At the LDA level, tetragonal CsHSe [I4mm, no. 107] shows a volume of 32.5 Å³ per atom.
According to PBEsol, hexagonal Sr3K3P2Sb [P-62m, no. 189] has an elastic constant C33 of 53.48 GPa, an elastic constant C44 of 14.94 GPa and a Poisson's ratio (Hill average) of 0.378.